Calculated properties

Formula, Space group, Method, Result
Sn3Se4, "R-3m, rhombohedral", r2SCAN+rVV10, vertical distance between the top and bottom atoms of a layer 10.16 Å; layer strain upon isolation from the bulk -0.3 %; interlayer distance in the bulk crystal 13.06 Å; min. interlayer contact length 3.73 Å
SnSiSe3, "P2_1/c, monoclinic", r2SCAN+rVV10, vertical distance between the top and bottom atoms of a layer 7.41 Å; interlayer distance in the bulk crystal 7.22 Å; min. interlayer contact length 3.74 Å